DFT results

formula & symmetry & system & functional & result & measured \\
\hline
CaMgS2O8 & R-3 & - & r²SCAN & density 3.196 g/cm³; mean distance to the nearest neighbour 1.633 Å; lattice constant a 4.720 Å; lattice constant c 20.73 Å; mean distance from the Ca site to its 12 nearest neighbours 2.747 Å & - \\
orthorhombic HfTaCN & Pmma, no. 51 & - & r²SCAN & density 14.00 g/cm³; mean distance to the nearest neighbour 2.203 Å; lattice constant a 5.410 Å; lattice constant b 3.144 Å; lattice constant c 5.375 Å; mean distance from the Ta site to its 6 nearest neighbours 2.255 Å & - \\
monoclinic LuVO4 & P2/c, no. 13 & - & GGA-PBEsol & density 7.434 g/cm³; mean distance to the nearest neighbour 1.845 Å; lattice constant a 4.857 Å; lattice constant b 5.271 Å; lattice constant c 5.098 Å; β of the conventional cell 97.12 ° & LuVO4 (zircon type, I41/amd): density = 6.23 g/cm³ \\
Sc2AgCu & Cmcm & - & r²SCAN & density 5.866 g/cm³; mean distance to the nearest neighbour 2.833 Å; lattice constant a 6.711 Å; lattice constant b 9.443 Å; lattice constant c 4.669 Å; mean distance from the Cu site to its 14 nearest neighbours 3.065 Å & - \\
tetragonal Ca4La2AlInO2 & I4/mmm, no. 139 & - & r²SCAN & density 4.244 g/cm³; mean distance to the nearest neighbour 2.651 Å; lattice constant a 6.868 Å; lattice constant c 10.15 Å; mean distance from Al to its 12 nearest neighbours 3.486 Å; mean distance from In to its 12 nearest neighbours 3.486 Å & - \\
CrCo2Al & Fm-3m & +1% biaxial strain in the (001) plane & r²SCAN & density 7.125 g/cm³; mean distance to the nearest neighbour 2.461 Å; shortest distance from Co to its first shell of neighbours 2.461 Å; longest distance from Co to its first shell of neighbours 2.461 Å; strain normal to the (001) plane -1.082 % & - \\
orthorhombic Hf2TiN & Cmmm, no. 65 & - & r²SCAN & density 10.61 g/cm³; mean distance to the nearest neighbour 2.178 Å; lattice constant a 4.572 Å; lattice constant b 9.165 Å; lattice constant c 3.128 Å; mean distance from the Ti site to its 2 nearest neighbours 2.286 Å & - \\
ZnPbHgSnS4 & Pmm2 & - & r²SCAN & density 6.533 g/cm³; mean distance to the nearest neighbour 2.615 Å; lattice constant a 3.872 Å; lattice constant b 5.761 Å; lattice constant c 8.204 Å; mean distance from Pb to its 6 nearest neighbours 2.947 Å & - \\
orthorhombic Fe6Al3V2Si & Cmmm, no. 65 & - & r²SCAN & density 6.776 g/cm³; mean distance to the nearest neighbour 2.408 Å; lattice constant a 3.971 Å; lattice constant b 11.90 Å; lattice constant c 5.663 Å; mean distance from Si to its 8 nearest neighbours 2.406 Å & - \\
orthorhombic EuPd2Pt2Ag & Imm2, no. 44 & - & GGA-PBEsol & density 13.60 g/cm³; mean distance to the nearest neighbour 2.792 Å; lattice constant a 5.291 Å; lattice constant b 5.305 Å; lattice constant c 7.507 Å; mean distance from the Eu site to its 16 nearest neighbours 3.143 Å & - \\
trigonal LaInGe & P3m1, no. 156 & - & r²SCAN & density 6.625 g/cm³; mean distance to the nearest neighbour 2.858 Å; lattice constant a 4.429 Å; lattice constant c 4.815 Å; mean distance from the La site to its 12 nearest neighbours 3.532 Å & - \\
triclinic In6N2P2SbAs & P1, no. 1 & - & r²SCAN & density 5.746 g/cm³; mean distance to the nearest neighbour 2.336 Å; lattice constant a 6.974 Å; lattice constant b 6.976 Å; lattice constant c 7.052 Å; mean distance from the In site to its first shell of neighbours 2.234 Å & - \\